Calculated properties

PBEsol predicts that a neutral bromine-on-sodium antisite in tetragonal NaBiF2Br2 [No. 99] (under +2% of biaxial strain in the (001) plane, 24-atom cell) has a net spin magnetic moment per cell of 2 Bohr magnetons and a maximum spin magnetic moment on a single atom of 0.878 Bohr magnetons.
vdW-DF gives molybdenum-site indium (site 1 of 4) in trigonal Mo4S5Se3 [No. 156] (1 in 12) (remark: doubtful: the moment doesn't fit the electron count, so bands are partly filled on this k-mesh) a net spin magnetic moment per cell of 0.750 Bohr magnetons and a maximum spin magnetic moment on a single atom of 0.215 Bohr magnetons.
PW91 predicts that fluorine-site oxygen in tetragonal vanadium fluoride (VF2) [No. 136] (under +0.5% of biaxial strain in the (001) plane, 1 in 16) has a net spin magnetic moment per cell of 23 Bohr magnetons and a maximum spin magnetic moment on a single atom of 2.716 Bohr magnetons.
HSE06 predicts that neutral copper at an interstitial site in hexagonal La2O3 (under +2% of biaxial strain in the (0001) plane, 30-atom cell) (remark: doubtful) has a net spin magnetic moment per cell of 1 Bohr magnetons.
r²SCAN gives silicon-site gallium in rhombohedral Cd2GeSiO6 [No. 146] (1 in 4) a net spin magnetic moment per cell of 1 Bohr magnetons and a maximum spin magnetic moment on a single atom of 0.075 Bohr magnetons.
PBE predicts that aluminum-site tin in wurtzite AlN [No. 186] (1 in 24) has a net spin magnetic moment per cell of 0.926 Bohr magnetons and a maximum spin magnetic moment on a single atom of 0.138 Bohr magnetons.
LDA predicts that arsenic-site tin in hexagonal potassium mercury arsenide (KHgAs) [No. 194] (5.56% Sn) (remark: doubtful) has a net spin magnetic moment per cell of 0.000 Bohr magnetons and a maximum spin magnetic moment on a single atom of 0.000 Bohr magnetons.
TPSS gives neutral lithium at an interstitial site in magnesite (MgCO3) (40-atom cell) a net spin magnetic moment per cell of 1 Bohr magnetons and a maximum spin magnetic moment on a single atom of 0.374 Bohr magnetons.
PBE gives a neutral nitrogen vacancy defect (site 3 of 4) in monoclinic GeSi2N4 [No. 11] (28-atom cell) (remark: doubtful) a net spin magnetic moment per cell of 0.500 Bohr magnetons and a maximum spin magnetic moment on a single atom of 0.168 Bohr magnetons.
PBEsol predicts that a neutral titanium vacancy defect (site 2 of 2) in rhombohedral strontium zirconium titanium oxide (Sr5ZrTi4O15) [No. 166] (25-atom cell) has a net spin magnetic moment per cell of 3.998 Bohr magnetons and a maximum spin magnetic moment on a single atom of 0.450 Bohr magnetons.
PBEsol predicts that arsenic-site tin (next to 4 Al) in monoclinic indium gallium aluminum arsenide (InGaAl4As6) [No. 3] (1 in 12) (remark: doubtful) has a net spin magnetic moment per cell of 0.096 Bohr magnetons and a maximum spin magnetic moment on a single atom of 0.025 Bohr magnetons.
PBEsol predicts that oxygen-site fluorine (site 2 of 4) in tetragonal Na2La2Si3O10 [No. 139] (5% F) (remark: doubtful) has a net spin magnetic moment per cell of 0.250 Bohr magnetons and a maximum spin magnetic moment on a single atom of 0.019 Bohr magnetons.
HSE06 predicts that neutral lithium at an interstitial site in MgMnO3 ilmenite (40-atom cell) has a net spin magnetic moment per cell of 1 Bohr magnetons.
PBE predicts that a neutral Bi vacancy (site 1 of 2) in Bi2TiWO8 [C2] (24-atom cell) has a net spin magnetic moment per cell of 1 Bohr magnetons and a maximum spin magnetic moment on a single atom of 0.415 Bohr magnetons.
PBE+D4 gives a neutral aluminum-on-sulfur antisite (next to 3 Al and 1 Li) in trigonal lithium aluminum sulfide (LiAlS2) [No. 156] (36-atom cell) a net spin magnetic moment per cell of 0.999 Bohr magnetons and a maximum spin magnetic moment on a single atom of 0.084 Bohr magnetons.
r2SCAN+D4 gives a neutral cadmium vacancy defect in wurtzite CdTe (36-atom cell) (remark: doubtful) a net spin magnetic moment per cell of 0.494 Bohr magnetons and a maximum spin magnetic moment on a single atom of 0.052 Bohr magnetons.